DFT results

Q: What does r2SCAN+rVV10 give for the (101) surface of Cd2 Hg2 Mg1 Se5 (I-4m2, No. 119)?
A: The surface energy per unit area is 0.49 J m-2.

Task: estimate the r2SCAN result for the (11-20) surface of HP-Bi2O3 (P31c).
Answer: surface energy per unit area 0.52 J m-2

Q: What does r2SCAN+U give for the (10-14) surface of Ba2CdMnO4 (P3121)?
A: The surface energy per unit area is 0.75 J m-2.

Q: What does PBEsol give for the (0001) surface of Ga2 N4 Sb3 Ti8 (R3, No. 146)?
A: The surface energy per unit area is 0.07 J m-2.

Q: What does r2SCAN give for the (0001) surface of Co2CuTe (P-3m1)?
A: The surface energy per unit area is 0.07 J m-2.

Task: estimate the r2SCAN result for the (010) surface of Mg2Zn3O5 (Pna21).
Answer: surface energy per unit area 1.27 J m-2

Task: estimate the r2SCAN result for the (0001) surface of Hf3 N4 Na1 (P6_3mc, No. 186).
Answer: surface energy per unit area 0.92 J m-2

Task: estimate the r2SCAN result for the (11-20) surface of As1 Bi3 O7 (R3m, No. 160).
Answer: surface energy per unit area 0.36 J m-2

Task: estimate the r2SCAN result for the (010) surface of Au1 Hf1 (Cmcm, No. 63).
Answer: surface energy per unit area 1.63 J m-2

Q: What does PBEsol give for the (001) surface of Ca1 F1 O3 Sc2 (Cmcm, No. 63)?
A: The surface energy per unit area is 0.87 J m-2.

Q: What does r2SCAN+rVV10 give for the (116) surface of Au2InAlS4 (I-42m) (remark: perhaps lowered by a distortion)?
A: The surface energy per unit area is 0.33 J m-2.

Task: estimate the r2SCAN result for the (311) surface of Ag7 Bi8 Cl48 Cs16 Rh1 (Fm-3m, No. 225).
Answer: surface energy per unit area 0.23 J m-2